r2SCAN with HSE06 band edges run on bromellite (beryllium monoxide), gadolinium at the beryllium position (GdBe) (remark: the carriers may be the host's own; such peaks were too low in GaN; this method missed its lab check on levels) finished: emission maximum assuming radiative hole capture by a center of charge 0 = 6.72 eV
RPBE//rev-vdW-DF2 run on Al(acac)Cl adsorbed on Al/Cu-terminated η2-CuAl(001) (axes b < c < a), acac: acetylacetonate (remark: the same calculation in rev-vdW-DF2 missed its lab check) finished: ΔE_form, energy zero set by solid Al and CH4, H2O, HCl and H2 gases = 2.79 eV
HSE06 run on N on Si's site near the interface of pseudomorphic Si0.75Ge0.25 on Si(001), 7.9 Å into Si0.75Ge0.25 from interface 1, local environment 1 Ge + 3 Si (remark: one site in one model) finished: total spin magnetisation in charge state -1 = 0.00 μ_B, nearest-neighbour distance of the N atom (N–Si), q = -1 = 1.813 Å, q_IAO(N), charge state -1 = -0.99 e
PW6B95-D3(BJ)//ωB97X-D3(BJ) run on reactant complex of the gas-phase reaction Ru(cyclo[CHCHCHCHN])(EtCp) + Si(NH2)4 → Ru(cyclo[CHCHCHCHN])(NH2) + Si(NH2)3(cyclo[C(CH2CH3)CHCHCHCH]), singlet; second reactant: a molecular model of an amino group; surface modeled: silicon nitride (remark: not checked against measurements) finished: ΔH(298 K) relative to separated reactants = -26.8 kJ mol⁻¹